First-principles data

formula  space group  method  result
LaAu2Ga  P63/mmc  DFT-r2SCAN  total DOS at the Fermi energy calculated with SOC 0.52 per eV per atom
G-phase Hf6Ni16Si7  -  DFT-r2SCAN  total DOS at the Fermi energy calculated with SOC 0.50 per eV per atom; SOC-corrected cohesive energy 5.68 eV atom⁻¹